With PBEsol, we obtain for S substituting for N in Sr6AuN in C2/m (1 in 4) a density of states within about 0.4 eV of the Fermi level of 0.803 states/eV per atom.
Calculations on Mo₂Se₈VW in Pmm2 with optB88-vdW yield a density of states within about 0.4 eV of the Fermi level of 0.377 states/eV per atom.
Calculations on rhenium at the manganese position in MnNbRuTi in P4mm (1 in 8) with HSE06 yield a density of states within about 0.4 eV of the Fermi level of 0.222 states/eV per atom.
With PBEsol, we obtain for hafnium at the titanium position in Ge₆MoTi₂ in C222 (1 in 8) a density of states within about 0.4 eV of the Fermi level of 0.358 states/eV per atom.
Calculations on neutral antisite nickel on the silicon sublattice (9-fold site) in MoNi₂Si₃ in Pmc2₁ (24-atom cell) with OFR2 yield a density of states within about 0.4 eV of the Fermi level of 0.497 states/eV per atom.
With r²SCAN-L, we obtain for Sr5Ge2Si in I4/mcm a density of states within about 0.4 eV of the Fermi level of 0.504 states/eV per atom.
Calculations on Ca substituting for Mg in MgRh2Pt in P4/mmm (1 in 8) with vdW-DF2 yield a density of states within about 0.4 eV of the Fermi level of 0.841 states/eV per atom.
With r²SCAN-L, we obtain for neutral antisite tungsten on the molybdenum sublattice in Mo₂NbSi₈W in I4/mmm (24-atom cell) a density of states within about 0.4 eV of the Fermi level of 0.233 states/eV per atom.